First-principles data

| Formula | Symmetry | System | Theory | Hole conductivity effective mass (directional harmonic mean) [m0] |
|---|---|---|---|---|
| GaSc3O6 | R3 | at 10 GPa | r²SCAN+D3(BJ)-ATM | 1.189 |